Calculated properties

## ion-pair production in the gas phase (e + SnCl$_{2}$(OH$_{2}$) → SnCl(OH$_{2}$)⁺ + Cl⁻ + e)
r2SCAN-D4//ωB97X-D3(BJ) results
remark: not checked against measurements
thermodynamic threshold energy at 0 K: 7.00 eV

## transition state for the gas-phase silylation reaction Rh(CH$_{2}$CHCH$_{2}$)(CO)$_{2}$ + Si$_{2}$H$_{6}$ → Rh(SiH$_{3}$)(CO)$_{2}$ + SiH$_{3}$CH$_{2}$CHCH$_{2}$, singlet channel, step 2 out of 2
ωB97X-D3(BJ) results
Si–C separation for the bond created by the reaction: 2.25 Å
Si–C Mayer BO (bond made in the reaction): 0.55

## reaction Ti(CH3)* + H* → Ti* + CH4* on Si-terminated TiSi(210) (axes b < c < a)
r2SCAN+rVV10//rev-vdW-DF2 results
remark: the same calculation in rev-vdW-DF2 missed its lab check; the saddle is only one stage's, and another may be higher; DFT didn't follow the whole path
reaction barrier referenced to the separately adsorbed reactants: 0.65 eV

## amorphous Ga$_{2}$O$_{3}$ (a-Ga$_{2}$O$_{3}$), O vacancy (charge +1; the missing O was bonded to 3 Ga; nearest metals Ga at 1.9 Å, Ga at 2.3 Å, Ga at 2.9 Å, Ga at 3.2 Å and Ga at 3.5 Å)
HSE06 on r2SCAN geometries results
remark: not checked against measurements; a learned potential made the glass; this form is never the stable one in HSE06
standard deviation of the complete electron paramagnetic resonance line shape from hyperfine coupling to indium, gallium and hydrogen nuclei: 166.4 mT
rms width of the whole ESR spectrum from In, Ga and H hyperfine coupling with the dominant nucleus omitted: 1.9 mT
spin delocalization (participation ratio, fraction of the ~180-atom cell): 0.016

## SiN(a) → N(a) + Si(a) dissociation step on the Al/Co-terminated CoAl(110) facet
r2SCAN+rVV10//rev-vdW-DF2 results
remark: the same calculation in rev-vdW-DF2 missed its lab check; the slab's lower magnetic state isn't used
energy barrier for the surface reaction from the adsorbed initial state: 0.70 eV

## ion-pair production in the gas phase (e + Sn(O)H → SnH⁺ + O⁻ + e)
ωB97M-V//ωB97X-D3(BJ) results
remark: not checked against measurements
thermodynamic threshold energy at 0 K: 9.33 eV

## amorphous In-Ga-Zn oxide (In:Ga:Zn = 4:2:3), In atom (bonded to 6 O at 2.06 to 2.57 Å), defect-free, quenched sample 5
r2SCAN results
remark: such values missed their lab check, which had only other elements; a learned potential made the glass
C_Q(¹¹⁵In): -189 MHz
quadrupolar asymmetry parameter η$_{Q}$: 0.82

## adsorbed gold cluster of 4 atoms on clean TiC(100), most stable horizontal arrangement
r2SCAN+rVV10 results
minimum intra-cluster Au-Au bond length: 2.73 Å
distance to the nearest surface C atom: 2.10 Å
net Bader charge of the cluster: -0.59 e
net Hirshfeld spin moment of the cluster: 0.0 Bohr magnetons
E$_{adh}$ (vs. isolated cluster at its as-adsorbed geometry, positive if bound): 5.97 eV